crystal, functional, relative energy (starting structure = 0) [eV]
"Si: the Si(001) surface with 3 Cl, 1 P and 1 Si added, structure ba2dfd", PBEsol, -2.02